DFT results

At the DFT-r2SCAN level, the dilute limit of Fe doping in cubic Hf6N8Sc (space group Fm-3m, no. 225) shows an enthalpy of solution of Fe of 1.16 eV, an E_sol(Fe) at the solubility limit of 1.16 eV and a ΔV per Fe atom of -5.8 Å3. At the the single-layer tool (HSE06, on r2SCAN+rVV10's structure) level, Ga2S3 (space group R-3m) shows an E_g (HSE06, freestanding monolayer) of 1.32 eV. At the r2SCANh level, a neutral O-site vacancy in orthorhombic AsBiCa2O6 (space group Cmc2_1, no. 36) (O-rich) shows an E_form of 3.05 eV. According to r2SCAN+rVV10, Er2Mg3In3 (space group Pmmm) has a V/N of 23.3 A^3/atom. At the DFT-r2SCAN level, rhombohedral Al6C3N2 (space group R-3m, no. 166) shows a degree of elongation of the equilibrium particle shape of 1, an equilibrium morphology flatness of 1.2, a percentage area of the main crystallographic form in the equilibrium habit of 56 %, an average surface energy of the equilibrium crystal shape of 1.41 J m⁻² and a formation energy of a 5-nanometer particle of -0.492 eV atom⁻¹. According to PBE0, orthorhombic Ca7O32PtSr24 (space group Amm2, no. 38) has a theoretical bandgap energy of 3.78 eV. At the DFT-r2SCAN level, tetragonal N2ScZr (space group P4/mmm, no. 123) shows an enthalpy of formation of -2.11 eV atom⁻¹. At the DFT-r2SCAN level, orthorhombic NdRh3Si2 (space group Imma, no. 74) shows an enthalpy of formation of -1.11 eV atom⁻¹. At the r2SCAN+rVV10 level, rhombohedral BiScTe3 (space group R3m, no. 160) shows a volumetric mass density of 6.55 g/cm^3, an energy relative to the most stable decomposition products of 23 meV per atom and a crystal binding energy relative to isolated atoms of 3.69 eV atom⁻¹. At the DFT-r2SCAN level, tetragonal CuPt15Si8 (space group I-4m2, no. 119) shows a volumetric mass density of 14.47 g/cm^3, an energy relative to the most stable decomposition products of 13 meV per atom, a crystal binding energy relative to isolated atoms of 5.99 eV atom⁻¹ and an electronic density of states at the Fermi level N(E_F) of 0.24 per eV per atom. According to DFT-r2SCAN, TiGe (space group Pnma) has a bulk modulus K of 135 GPa. According to DD-r2SCANH with spin-orbit coupling, orthorhombic Ca2GeO4 (space group Pnma, no. 62) has a theoretical bandgap energy of 7.26 eV. According to DFT-r2SCAN, the orthorhombic NbPd2Pt (001) surface (space group Pmmn, no. 59) has a work function of 4.80 eV. According to r2SCAN+rVV10, rhombohedral HfSi6Te8 (space group R-3, no. 148) has a modulus of elasticity in shear of 16 GPa and an E of 38 GPa. According to r2SCAN+rVV10, triclinic SScSe (space group P-1, no. 2) has a degree of elongation of the equilibrium particle shape of 1.37, an equilibrium morphology flatness of 1.406, a percentage area of the main crystallographic form in the equilibrium habit of 30 %, an average surface energy of the equilibrium crystal shape of 0.54 J m⁻², a formation energy of a 5-nanometer particle of -1.627 eV atom⁻¹ and a sphericity Ψ of the equilibrium particle shape of 0.86. At the r2SCAN+rVV10 level, cubic S27Y26 (space group Fm-3m, no. 225) (no spin) shows an enthalpy of formation of -2.33 eV atom⁻¹.